Simulation summary

Crystal & Space group & Theory & Result \\
\hline
cubic UFrSe3 & Pm-3m & r2SCAN+rVV10 & electron effective mass 3.80 electron masses \\
tetragonal NiAs2O4 & P42/mbc & r2SCAN+U & elastic constant (C11) 89.7 GPa; elastic constant (C12) 74.5 GPa; elastic constant (C13) 41.4 GPa; elastic constant (C33) 160 GPa; elastic constant (C44) 38.8 GPa; elastic constant (C66) 55.0 GPa \\